[r²SCAN+U] Cs₃Co₂F₉ in C2/c, monoclinic: electrons per atom (filled shells, Cs 5p) = 6.0, band centre from the valence band top (filled shells, Cs 5p) = -4.96 eV, electrons per atom (filled shells, Co 3d) = 6.6, band centre from the valence band top (filled shells, Co 3d) = -4.38 eV, electrons per atom (filled shells, F 2p) = 5.7, band centre from the valence band top (filled shells, F 2p) = -2.12 eV
[r2SCAN meta-GGA] LaPt₂Si₃ in I4/mmm, tetragonal: electrons per atom (filled shells, La 5d) = 2.3, band centre from the Fermi level (filled shells, La 5d) = -2.91 eV, electrons per atom (filled shells, La 4f) = 0.2, band centre from the Fermi level (filled shells, La 4f) = -2.29 eV, electrons per atom (filled shells, Pt 5d) = 8.9, band centre from the Fermi level (filled shells, Pt 5d) = -4.32 eV
[r2SCAN meta-GGA] actinium dihydride in Fm3̄m, cubic: electrons per atom (filled shells, Ac 6d) = 2.0, band centre from the Fermi level (filled shells, Ac 6d) = -2.97 eV, electrons per atom (filled shells, Ac 5f) = 0.3, band centre from the Fermi level (filled shells, Ac 5f) = -3.36 eV, electrons per atom (filled shells, H 1s) = 1.1, band centre from the Fermi level (filled shells, H 1s) = -4.34 eV
[r2SCAN meta-GGA] La₃NiSi₂ in Pnma, orthorhombic: electrons per atom (filled shells, La 5d) = 2.1, band centre from the Fermi level (filled shells, La 5d) = -1.98 eV, electrons per atom (filled shells, La 4f) = 0.2, band centre from the Fermi level (filled shells, La 4f) = -1.38 eV, electrons per atom (filled shells, Ni 3d) = 8.8, band centre from the Fermi level (filled shells, Ni 3d) = -1.96 eV